Computed values

trigonal Al$_3$Pt$_2$ [P$\bar{3}$m1], neutral V$_{\mathrm{Pt}}$, 45-atom supercell, Pt-rich conditions by hybrid DFT (HSE06) (remark: doubtful: it includes the strain energy of another functional's geometry) -> formation energy E$_f$ 3.43 eV